ordered In0.25Al0.75As (space group P-43m, #215), -1.6% uniaxial strain along [001] by HSE06 → calculated Eg^dir 2.098 eV
HfZrMoRh (space group P4mm, #99) by r2SCAN → a-axis length 3.291 Å, c 6.589 Å, ρ 10.90 g/cm^3, avg. NN distance rNN 2.844 Å
AuAlSe2 (space group R-3m, #166) by r2SCAN → E_form -0.63 eV per atom
ordered Ba0.5Ca0.5HOAt (space group Cm, #8) by LDA → E_form -2.00 eV per atom
AgNi4Sn (space group F-43m, #216) by PET-OMat-S (machine-learned potential) → average volume per atom 13.5 Å3/atom
CaAl2Te4 (space group P4/nbm) by TASK → direction-averaged hole mass mh (harmonic mean) 0.538 m_0
K3AuI2 (space group I4/mmm) by PBEsol → average volume per atom 41.1 Å3/atom
Hf2GeN4 (space group I-42d, #122), +2.4% uniaxial strain along [001], other dimensions held by BEEF-vdW → strain energy 5.093 meV/atom, uniaxial tensile stress (negative in compression) 5.183 GPa
Rh2In3 (space group P-3m1), at 4 GPa by r2SCAN → average volume per atom 18.6 Å3/atom
Al3N2As (space group I-4m2, #119), on the lattice of Al3N2P by r2SCAN (remark: without LO-TO splitting) → highest optical phonon frequency at Γ 658 cm^-1
FeB-type titanium monosilicide (space group Pnma, #62), +1% biaxial strain in the (001) plane, other dimensions held by PBEsol → electron-phonon coupling constant λ 0.118, electronic mean free path at room temperature 15.08 nm
ordered PbGe0.25Sn0.75 (space group P-43m, #215) by r2SCAN → ρ 7.064 g/cm^3, avg. NN distance rNN 2.838 Å, a-axis length 6.662 Å, avg. NN distance at the Pb site (4 neighbors) 2.886 Å
ErFe2Si2 (space group I4/mmm, #139), -2% biaxial strain in the (001) plane by PBEsol → ε⊥ (normal to the (001) plane) 1.668 %
ordered Cs2CaMg0.5Zn0.5As2 (space group I-42m, #121) by HSE06 → ρ 4.129 g/cm^3, avg. NN distance rNN 3.128 Å, a-axis length 6.847 Å, c 17.18 Å, average distance between Mg and its 4 nearest neighbours 2.883 Å, average distance between Zn and its 4 nearest neighbours 2.824 Å
Mo3Pb (space group Pm-3n, #223) by WC → average DOS within approximately ±0.2 eV of the Fermi level 0.634 states/eV per atom
SrMnRuP2 (space group I-4m2, #119) by LDA (remark: not the ground state) → average DOS within approximately ±0.2 eV of the Fermi level 0.784 states/eV per atom, spin polarisation of the electronic states near the Fermi level -8.54 %, maximum spin magnetic moment on a single atom 0.135 μB
ordered Ba0.75Ca0.25Se (space group P4/mmm, #123), -1.5% uniaxial strain along [110] by r2SCAN (remark: without LO-TO splitting) → highest optical phonon frequency at Γ 189 cm^-1
ordered Ga1.5Al0.5NP (space group Cmm2, #35) by PET-OMAD-S (machine-learned potential) → bulk modulus B0 117 GPa
LaScCu2O2Te2 (space group P4mm, #99) by HSE06 → frequency of the lowest Γ-point optical mode (negative values denote imaginary frequencies) 37.01 cm^-1
Z-phase TaCrN (space group P4/nmm, #129), +1% biaxial strain in the (100) plane, other dimensions held by PBEsol+DMFT → maximum long-time d-shell magnetic moment in the paramagnetic phase 0.129 μB, maximum instantaneous local moment of a d shell 1.885 μB, mass enhancement m*/m 1.206
Nb3Cu (space group Cmmm, #65) by LDA → average volume per atom 15.6 Å3/atom
ordered LaAlSe1.5S0.5 (space group Pm, #6) by r2SCAN (remark: doubtful: the cell and its end members may not have kept one structure) → E_mix (ref. LaAlSe2 and LaAlS2, both Pmn21) 9.761 meV/atom
CaMg5P4 (space group P-3m1, #164), +1.6% biaxial strain in the (0001) plane by HSE06 → average volume per atom 20.9 Å3/atom
Ni2AuAl (space group P4/mmm) by r2SCAN → average volume per atom 12.7 Å3/atom
Y4FeRuNi2 (space group I4/mmm, #139), -0.75% biaxial strain in the (110) plane by MS-B86bl → average DOS within approximately ±0.2 eV of the Fermi level 0.399 states/eV per atom
ScNaSe2 (space group R3m), on the lattice of ScAgSe2 by HSE06 → calculated Eg^dir 3.207 eV
Zn3S2Se (space group P3m1), -1.5% biaxial strain in the (0001) plane by LDA → average volume per atom 19.0 Å3/atom
BaSrCdF6 (space group Imm2, #44) by RS-DDH+SOC → calculated band-gap energy 9.33 eV
CdAlSbTe (space group R3m, #160) by TPSSh → calculated Eg^dir 1.694 eV
ZrAuGa2 (space group P4/mmm, #123) by PBEsol → bulk modulus B0 130 GPa
GaAlNP (space group P3m1) by PBEsol → E_form -0.52 eV per atom
B3PAsSb (space group P3m1, #156) by PET-MAD-S 1.6 (machine-learned potential) → frequency of the lowest Γ-point optical mode (negative values denote imaginary frequencies) 103.9 cm^-1, isotropic average of the lattice thermal conductivity tensor at room temperature 159.5 W m⁻¹ K⁻¹, lattice thermal conductivity κ⊥ (normal to c) at room temperature 195.6 W m⁻¹ K⁻¹, c-axis phonon thermal conductivity κph at room temperature 87.26 W m⁻¹ K⁻¹, isotropic average of the lattice thermal conductivity tensor at room temperature in the absence of isotopic disorder 178.9 W m⁻¹ K⁻¹